Simulation summary

- CdI2-type Te2V, strained +2.25% in shear between [1-100] and [11-20]: HSE06+D3(BJ) near-Fermi-level density of states (DOS, window half-width ≈ 0.2 eV) 0.270 states/eV per atom, spin polarization around the Fermi energy 48.08 %, largest local spin magnetic moment μ_spin 1.652 μB, energy relative to the unstrained structure -6.375 meV/atom, shear stress τ -1.133 GPa
- scandium zinc tin nitride (Sc2ZnSnN4) [Pm]: TASK (remark: doubtful) directionally averaged hole effective mass (harmonic mean) 1.571 m_0
- Cu-Pd-In compound CuPdIn [C2/m]: MACE-MPA-0 (machine-learned potential) K0 106 GPa
- YPb2BiO6 [C2/m]: SevenNet-0 (machine-learned potential) ΔEf -1.67 eV atom⁻¹
- scandium indium nitride (ScInN2) [P3m1], uniaxial [1-100] strain of -4.5%, laterally clamped: hybrid DFT (HSE06) calculated smallest valence-to-conduction band gap at the same k-point 2.497 eV
- RuTiAl [I4mm]: DFT (PBEsol) net magnetic moment μ 0.20 Bohr magnetons per atom
- zinc silver indium telluride (Zn2AgInTe4) [I-42m]: hybrid DFT (HSE06) calculated smallest valence-to-conduction band gap at the same k-point 1.452 eV
- C4MoSi2W [P3m1], uniaxial strain ∥ [0001]: -1%: DFT (PBEsol) (remark: without LO-TO splitting) top zone-centre optical mode 828 cm^-1
- Al4P4SZn [R3m], constrained to the ZnGa4P4S lattice: vdW-DF2 calculated smallest valence-to-conduction band gap at the same k-point 1.963 eV
- MgTiAuZn [F-43m], on the lattice of MgZrAuZn: PBEsol+SOC (remark: without LO-TO splitting) top zone-centre optical mode 233 cm^-1
- barium rhodium vanadium oxide (Ba2RhVO6) [Fm-3m]: AM05 average volume per atom 12.3 Å3/atom
- F3Sb [Ama2]: HSE06+D3 softest optical mode frequency at q = 0 (negative if unstable) 66.61 cm^-1
- La4O [Pm-3m]: HISS softest optical mode frequency at q = 0 (negative if unstable) 76.28 cm^-1
- GaAl2N3 [Imm2]: DFT (PBEsol) (remark: without LO-TO splitting) top zone-centre optical mode 715 cm^-1
- potassium iron lead oxide (KFePb2O6) [R3]: PBEsol+SOC (remark: not the ground state) calculated Eg 0.00 eV
- Sr8Pt2PdAu [P-1]: hybrid DFT (HSE06) average volume per atom 40.8 Å3/atom